Simulation summary

the pre-reaction complex of the gas-phase protolysis Ti(NH2)I3 + NH3 → Ti(NH2)2I2 + HI (multiplicity: singlet) was studied in ωB97X-D3(BJ), where its r_Ti–I (bond cleaved in the reaction) equals 2.59 Å, its Mayer bond order for the titanium–iodine bond that undergoes cleavage in the reaction equals 1.10, its r_H–N (bond cleaved in the reaction) equals 1.02 Å, its Mayer bond order for the hydrogen–nitrogen bond that undergoes cleavage in the reaction equals 0.96, its r_Ti–N (bond formed during the reaction) equals 2.30 Å and its Mayer bond order (MBO) of the Ti–N bond created during the reaction equals 0.40.
the gas-phase protolysis Ti(N(CH3)2)3Cp + HI → Ti(N(CH3)2)2CpI + HN(CH3)2 was studied in ωB97X-D3(BJ), where its length of the new titanium–iodine bond in the first reaction product equals 2.65 Å, its Mayer bond order of the first product's new titanium–iodine bond equals 1.03, its net atomic charge of Ti in the first product by Hirshfeld partitioning equals 0.36 e, its newly formed H–N bond distance in product 2 equals 1.01 Å and its BO_Mayer(H–N) of the new bond in product 2 equals 0.98.